{"compound": "amorphous InGaZnO4", "system": "O atom (bonded to 1 In, 2 Ga and 1 Zn; 2.65 Å from the defect) at an O vacancy holding one H (charge +1; as H on metal; the missing O was bonded to 3 In and 1 Zn; nearest metals Zn at 1.8 Å, In at 2.2 Å, In at 2.3 Å, In at 2.5 Å and Zn at 3.0 Å)", "method": "r²SCAN", "remark": "such values missed their lab check; a learned potential made the glass", "C_Q (e²qQ/h) of ¹⁷O [MHz]": 1.41, "quadrupolar asymmetry parameter ηQ": 0.18}